DFT results

Crystal & System & Method & Remark & Energy change of reaction from isolated reactants to adsorbed products [eV] & Reaction energy including product desorption, relative to the separated reactants [eV] & Product desorption energy [eV] \\
\hline
a-HfO$_{2}$ (6.7 OH/nm²) & reaction C8H11O2Si* + H2O → C8H12O3Si + H* at a full inhibitor layer of trimethoxy(phenyl)silane (bound by SiPh(OMe)3 + H* → SiC8H11O2* + CH4O; 2.5 per nm²), 1.19 nm² cell & r2SCAN+rVV10 & this method missed its lab check on layers' densities and losses; one patch of a glass that a learned potential made & 0.23 & 1.36 & 1.12 \\